Relaxed structures from a DFT study of interstitial O near the interface of amorphous HfO2 on amorphous InGa3Zn2O8

They can include metastable forms and reference structures, such as a clean host or a free molecule. Learned potentials proposed many of the starting structures, and made any amorphous part.

A periodic cell (Ga60Hf80In20O321Zn40, charge -1, net moment 1 μB), relaxed in HSE06:
521
Lattice="11 11 0 -11 11 0 0 0 25.96" pbc="T T T"
O -4.772 8.45 0.024
Ga 0.818 4.964 0.107
Ga 0.855 15.857 0.146
O 0.608 12.365 0.442
O 0.631 1.452 0.49
Ga -9.211 9.415 0.581
Ga 1.752 9.451 0.594
O -6.742 10.989 0.632
O 4.327 11.005 0.674
O 4.504 16.766 0.731
O 4.441 5.761 0.764
O -0.745 5.961 0.868
O 0.293 8.306 0.884
O -7.592 8.484 0.897
O 3.344 8.482 0.924
O -0.714 16.887 0.909
O 0.408 19.198 0.882
Zn -6.174 12.848 0.995
Zn 4.77 12.911 1.008
In -1.259 2.491 1.105
In -1.229 13.447 1.125
O -3.147 9.926 1.218
O 7.734 9.992 1.262
O 1.77 5.699 1.56
O 1.823 16.55 1.618
O -3.828 5.89 1.715
Zn -3.637 11.811 1.675
Zn 7.301 11.87 1.678
O -3.843 16.866 1.694
Zn -3.922 8.006 1.77
Zn 7.054 8.006 1.753
In 9.793 9.816 1.821
In -1.186 9.811 1.945
O -9.919 10.435 1.985
O 1.026 10.442 2.016
Zn -5.379 15.63 2.01
Zn 2.641 3.912 2.099
Ga -6.507 9.819 2.086
Ga 4.51 9.8 2.1
O 6.23 13.644 2.142
O -4.799 13.711 2.089
Zn 5.704 15.59 2.075
Ga 0.404 6.88 2.232
Ga -9.555 12.342 2.213
Ga 1.394 12.332 2.205
O -7.793 13.015 2.163
O 3.148 13.046 2.193
Ga 0.533 17.818 2.244
O -2.024 18.786 2.338
O 0.588 14.061 2.411
In 3.471 17.765 2.445
O 0.784 3.176 2.5
O -2.112 3.767 2.525
In 3.385 6.834 2.549
O -2.03 7.8 2.474
O 9.375 11.895 2.462
O -2.034 14.811 2.51
Ga -2.097 16.701 2.505
Ga -2.16 5.657 2.621
O -1.736 11.916 2.584
Zn 2.593 14.871 2.686
O -5.808 8.095 2.848
O 5.261 8.134 2.764
O -5.125 11.039 2.798
O 5.793 11.096 2.985
O 1.758 18.902 3.102
O 1.606 7.923 3.16
O 4.019 4.78 3.263
O 4.218 15.896 3.354
O -0.446 5.822 3.488
O -7.619 10.25 3.497
O 3.345 10.202 3.479
Zn -3.496 14.098 3.465
O -0.376 16.847 3.522
Zn 7.56 13.907 3.628
Ga -9.454 9.698 3.739
Zn 4.079 12.041 3.706
Ga 1.506 9.725 3.783
Zn -7.037 12.112 3.849
Ga 0.117 15.102 3.892
O -0.717 20.663 3.947
Ga 0.254 4.192 3.955
O -0.761 9.701 4.072
O -9.772 11.83 4.122
O 1.132 11.789 4.136
O -2.763 17.031 4.291
O -2.83 6.078 4.383
Ga -4.389 10.704 4.422
Ga 6.762 10.682 4.468
In 10.104 11.819 4.481
In -1.973 18.974 4.491
In -2.077 8.046 4.591
O 7.096 8.914 4.623
In -0.992 11.825 4.633
O 1.87 15.273 4.551
O 3.686 7.005 4.668
Ga -5.631 7.862 4.701
Ga 5.456 7.864 4.652
O -4.048 8.944 4.759
O 3.434 17.847 4.846
O -0.725 3.01 4.989
O 1.684 4.896 4.968
O 8.052 11.978 4.97
O -4.396 14.61 5.016
Ga 3.473 4.517 5.054
O -0.8 13.998 5.058
O 6.618 14.595 5.104
O -7.527 13.51 5.165
Ga 3.452 16.003 5.158
O -3.042 11.667 5.26
O 3.722 12.999 5.27
O -5.709 11.474 5.491
Ga -3.81 5.217 5.635
O 1.641 9.294 5.611
Ga -3.738 16.201 5.572
O 1.565 20.269 5.563
O -5.136 6.461 5.745
O 6.04 6.517 5.719
Ga 2.857 7.998 5.961
O 5.906 11.24 5.992
In 1.945 12.299 6.038
In -9.215 12.488 6.125
Ga 2.673 18.956 6.077
Zn -5.799 13.817 6.15
Zn 5.121 13.888 6.199
O -6.538 8.682 6.268
O 4.606 8.705 6.326
O -1.305 18.951 6.442
O -0.184 0.445 6.485
O -1.355 8.016 6.514
O -0.101 11.402 6.64
Zn 0.024 9.359 6.698
Zn -0.043 20.403 6.657
Ga -0.695 3.516 6.757
O 4.205 4.516 6.797
Zn 1.311 5.519 6.81
Ga -6.411 10.423 6.838
Ga 7.502 12.041 6.813
Ga -0.483 14.475 6.812
O 4.09 15.511 6.831
Ga -3.73 11.682 6.998
O 1.145 3.258 7.117
O -0.552 5.298 7.061
Ga 4.763 10.363 7.11
O -0.408 16.246 7.188
O -3.075 5.178 7.342
O -8.006 11.159 7.291
O 1.175 13.787 7.269
O -3 16.155 7.279
O 2.156 7.139 7.438
Zn -5.386 7.341 7.407
Zn 5.676 7.264 7.397
O 3.072 11.046 7.397
O -4.59 13.215 7.541
Ga -1.828 6.61 7.633
O 6.378 13.286 7.594
Ga -1.853 17.628 7.606
O -1.841 2.395 7.674
O 2.041 18.361 7.67
O -1.679 13.455 7.784
O -4.91 10.442 7.897
O 8.441 10.807 7.86
O -2.478 10.736 7.98
O -3.628 7.622 8.246
O 7.454 7.638 8.23
Ga -0.977 11.767 8.285
Ga 10.079 11.759 8.316
Zn 0.948 16.858 8.292
O 0.959 1.189 8.617
O 5.856 10.362 8.57
O 0.387 20.678 8.609
In -3.346 3.604 8.747
Ga 4.242 4.682 8.742
O 0.458 9.729 8.657
In -3.239 14.569 8.679
O 4.584 6.647 8.844
Ga -3.452 9.364 8.842
Ga 7.517 9.409 8.848
Ga -8.907 10.488 8.796
Ga 4.192 15.683 8.767
Zn 1.709 3.031 8.941
O -6.469 6.698 8.875
Ga 2.226 10.315 8.88
Zn 1.793 13.655 9.012
O -7.259 13.87 9.114
Zn 5.466 12.499 9.173
Zn -5.577 12.731 9.177
O 3.79 13.868 9.151
O -0.785 17.851 9.235
O -0.934 6.915 9.26
Ga 2.731 7.225 9.277
O -7.506 9.264 9.33
Ga 2.852 18.465 9.377
O 3.427 9.052 9.454
O -4.954 15.579 9.53
O 2.527 5.356 9.615
O 5.971 15.66 9.554
O 2.392 16.462 9.591
O 1.933 11.765 9.934
Ga -0.277 8.605 9.972
Ga -0.267 19.634 9.996
In -4.679 6.661 10.13
O -1.048 12.007 10.145
O -3.822 13.04 10.104
In 6.331 6.611 10.15
O -2.033 9.304 10.203
O 8.957 9.284 10.152
O 9.789 12.014 10.197
O 7.073 13.099 10.192
O -4.631 8.968 10.351
O -8.983 11.379 10.395
O -2.158 4.153 10.506
O 1.327 7.748 10.547
O 6.423 8.794 10.468
O -2.114 15.127 10.497
Ga 4.81 9.761 10.611
O -6.225 11.658 10.574
O 1.407 18.87 10.598
Ga -1.462 5.874 10.704
Ga -6.28 9.859 10.666
O 4.734 11.582 10.671
Ga -1.442 16.84 10.707
O 1.206 3.098 10.797
O 1.163 14.136 10.766
Ga -2.696 11.908 11.02
Ga 8.184 11.941 11.078
In -7.758 12.968 11.146
Zn 0.327 0.365 11.205
O -2.918 6.847 11.207
Zn 0.541 11.397 11.178
In 3.336 12.986 11.164
O -2.861 17.82 11.175
Ga 1.9 4.819 11.374
Ga 1.873 15.81 11.389
Zn -3.708 14.464 11.601
O -0.016 5.266 11.674
Ga -3.107 8.815 11.666
Ga 7.939 8.78 11.675
Zn 7.294 14.517 11.667
O 3.558 15.012 11.693
O 0.002 16.306 11.696
O 3.546 3.945 11.765
O -5.886 6.677 11.838
O 5.154 6.6 11.867
O 0.166 9.574 11.861
O 0.005 20.505 11.896
In -0.684 3.092 12.035
In -0.676 14.088 12.022
O -3.385 10.69 12.207
O 7.605 10.663 12.248
O 4.439 9.268 12.331
Ga 1.162 8.001 12.446
O -6.581 9.319 12.352
Ga 4.767 4.996 12.521
O -2.598 13.059 12.518
Ga 4.748 16.067 12.512
Ga 1.136 19.014 12.495
O 8.351 13.077 12.576
O 2.112 6.3 12.796
O 2.114 17.319 12.822
O 0.045 1.271 12.917
O 2.904 11.97 12.918
O 0.079 12.275 12.873
O -8.022 12.02 12.99
O -4.748 15.057 13.024
O 6.206 15.107 13.04
Zn -5.344 8.046 13.172
Zn 5.688 8.019 13.155
O 1.333 14.724 13.349
O 1.279 3.722 13.382
O -0.42 7.384 13.356
O 7.595 8.224 13.367
O -3.449 8.276 13.36
O -0.399 18.362 13.432
Zn -0.566 10.372 13.465
Zn -0.63 21.338 13.518
Zn -7.581 10.22 13.631
Zn 3.459 10.196 13.592
O -1.304 4.181 13.794
Hf 0.242 5.503 13.843
O -1.256 15.144 13.817
Hf 0.262 16.486 13.87
O 2.11 8.58 14.048
Hf 1.662 1.973 14.107
Hf -3.561 11.785 14.085
Hf 7.433 11.795 14.113
Hf 1.671 12.97 14.1
O 2.101 19.607 14.066
O 4.303 5.229 14.361
O 4.275 16.252 14.352
Zn -2.075 7.499 14.474
Zn -2.072 18.45 14.52
Hf 3.187 6.906 14.687
O -2.059 10.659 14.704
Hf 3.165 17.918 14.706
O 8.907 10.654 14.767
O -5.223 12.998 14.752
O 5.769 13.001 14.758
O -6.092 7.935 14.957
O 4.933 7.92 14.951
O -10.539 10.645 15.106
O 0.491 10.672 15.088
Hf -5.31 14.979 15.074
Hf 5.64 14.982 15.083
O 1.653 5.687 15.339
O -4.881 10.587 15.265
O 6.113 10.585 15.274
O -2.47 13.103 15.341
O 8.54 13.117 15.36
O 1.662 16.667 15.369
O -7.743 10.6 15.529
O 3.262 10.603 15.483
O -7.863 13.509 15.519
O 3.148 13.501 15.502
O -3.743 5.014 15.62
O -0.937 5.931 15.595
O -3.701 16.013 15.618
O -0.928 16.909 15.619
O 0.562 2.037 15.816
Hf -1.917 4.096 15.782
O 0.547 13.071 15.789
Hf -1.89 15.07 15.802
O -3.027 7.886 16.116
Hf 1.599 9.409 16.145
Hf -1.014 11.807 16.09
Hf 9.978 11.812 16.119
Hf 4.63 11.925 16.127
Hf -6.383 11.95 16.115
O -3.019 18.861 16.158
Hf 1.577 20.413 16.182
Hf -4.829 8.827 16.408
Hf 6.181 8.82 16.405
O 2.746 7.651 16.59
O 2.725 18.654 16.613
O 0.009 8.07 16.717
O -0.003 19.063 16.75
O -0.052 4.057 17.004
Hf 0.656 6.15 17.044
O -0.04 15.053 17.032
O -5.59 14.95 17.08
O 5.382 14.952 17.087
Hf 0.657 17.146 17.073
Hf 1.865 2.951 17.166
Hf 1.87 13.954 17.163
O -0.926 10.354 17.501
O 10.084 10.356 17.536
O -5.503 7.16 17.553
O 5.508 7.166 17.562
O -5.042 12.192 17.614
O 5.978 12.196 17.619
O -2.552 4.252 17.72
Hf -1.866 8.462 17.719
O -2.543 15.248 17.736
Hf -4.167 5.572 17.821
O 4.928 9.71 17.85
Hf -4.149 16.578 17.824
Hf -1.865 19.463 17.759
O -1.438 1.81 17.895
O -3.529 9.643 17.893
O 7.474 9.645 17.909
O -6.067 9.693 17.891
O -8.852 10.069 17.92
O 2.155 10.06 17.894
O -7.496 12.825 17.89
O -1.429 12.806 17.874
O 3.515 12.817 17.881
O 2.158 4.807 17.997
O 2.165 15.802 18.011
Hf -7.305 8.053 18.441
Hf 3.704 8.062 18.421
O 1.073 1.777 18.612
O 1.089 12.769 18.593
O -2.759 6.816 18.665
O -2.758 17.81 18.702
Hf -5.722 13.807 18.818
Hf 5.281 13.799 18.823
Hf -0.926 3.627 18.888
O -0.239 5.732 18.894
Hf -0.921 14.615 18.902
O -0.24 16.726 18.915
O 1.682 7.498 18.987
O 1.674 18.494 19.012
Hf -4.606 10.903 19.182
Hf 6.421 10.913 19.2
Hf -0.927 11.393 19.247
Hf 10.089 11.412 19.269
Hf -8.33 11.477 19.331
Hf 2.69 11.464 19.316
O -0.862 8.398 19.522
O -4.873 15.707 19.47
O 6.117 15.703 19.467
O 3.85 6.405 19.637
O 3.846 17.398 19.649
O -0.868 19.39 19.565
O -4.088 13.073 19.807
O 6.926 13.068 19.81
Hf 1.785 5.609 19.901
Hf 1.785 16.603 19.919
O -6.377 11.926 19.991
O 4.643 11.916 19.982
O -7.715 9.394 20.095
O 3.31 9.404 20.071
O -2.657 10.782 20.073
O 8.368 10.787 20.102
O -10.215 10.754 20.19
O 0.781 10.755 20.172
O 0.734 3.899 20.344
O -2.117 4.51 20.273
O 0.748 14.879 20.335
O -2.103 15.494 20.304
Hf -1.546 6.496 20.43
O -1.096 13.044 20.444
O -6.824 14.434 20.432
O 4.18 14.421 20.442
O -1.112 2.069 20.466
Hf 0.966 8.743 20.471
Hf -1.543 17.481 20.461
Hf 0.96 19.745 20.512
O -4.889 9.733 20.894
O 6.142 9.727 20.896
O 2.387 12.548 21.145
Hf 4.728 5.324 21.177
O -8.643 12.58 21.157
Hf 4.728 16.307 21.187
O 0.407 6.787 21.258
O -2.968 7.671 21.3
Hf -3.444 14.29 21.266
Hf 7.586 14.279 21.264
O 0.404 17.766 21.282
O -2.945 18.67 21.34
Hf 0.569 2.296 21.547
Hf 0.592 13.258 21.514
O 2.663 5.61 21.727
O 2.66 16.596 21.746
Hf -2.95 9.626 21.759
Hf 8.094 9.62 21.787
Hf -6.637 9.05 21.873
Hf 4.385 9.054 21.869
O -0.787 9.437 21.886
O -0.735 20.455 21.933
O -4.377 4.915 21.997
O -5.741 7.177 22.003
O 5.266 7.18 22.009
Hf -6.799 13.012 21.999
Hf 4.218 12.999 22.013
O -4.387 15.929 22.009
O 2.291 8.453 22.098
O 2.276 19.436 22.139
O -1.881 5.739 22.487
O -6.761 10.976 22.533
O 4.283 10.963 22.544
O -4.797 13.176 22.512
O 6.228 13.166 22.512
O -1.889 16.737 22.54
O -2.294 2.817 22.901
Hf -3.795 6.689 22.937
O -2.312 13.795 22.883
O -6.795 14.977 22.895
O 4.235 14.971 22.907
Hf 1.648 6.798 23.044
Hf -3.798 17.701 22.971
O 0.514 14.431 23.123
Hf 1.627 17.768 23.073
O 0.516 3.473 23.158
O 0.411 11.932 23.236
O 0.398 0.962 23.281
O -3.916 8.739 23.421
O 7.081 8.757 23.422
O -2.405 10.795 23.393
O 8.654 10.742 23.462
Hf -0.402 10.158 23.655
Hf -0.348 21.155 23.73
Hf -1.33 4.361 23.813
Hf -1.299 15.307 23.799
O 0.422 8.274 23.971
O -6.784 8.939 24.023
O 4.204 8.919 24.032
O -7.849 12.743 24.038
O 3.183 12.711 24.014
O 0.373 19.227 23.995
O 0.281 5.835 24.429
O 3.075 6.348 24.408
Hf -3.896 13.236 24.398
Hf 7.099 13.251 24.411
O 3.083 17.358 24.416
O -5.227 5.997 24.474
O 5.747 5.983 24.502
O 0.282 16.797 24.479
Hf -7.09 10.881 24.562
Hf 3.951 10.868 24.578
Hf 1.267 2.184 24.714
O -2.589 6.754 24.723
O 6.11 11.345 24.714
O -4.918 11.35 24.715
Hf 1.282 13.128 24.694
Hf 4.144 4.497 24.769
Hf 4.131 15.497 24.783
O -2.618 17.824 24.779
O -2.973 15.019 24.945
O -2.988 4.029 24.964
O -9.113 10.382 24.993
O 1.953 10.425 25.031
Hf -3.519 9.925 25.075
Hf 7.484 9.924 25.101
Hf -0.828 7.426 25.317
O -1.465 9.415 25.289
Hf -6.401 7.477 25.365
Hf 4.558 7.474 25.409
O -5.575 14.034 25.384
O 5.419 14.034 25.414
Hf -0.82 18.379 25.38
O -0.336 3.557 25.532
O -0.331 14.495 25.512
O 2.32 14.811 25.461
O -1.404 20.452 25.46
O 2.336 3.842 25.597
Zn -3.763 5.562 25.802
Zn -3.758 16.539 25.789
O 6.209 8.442 25.95
O -2.769 12.4 25.912
O 8.235 12.421 25.899
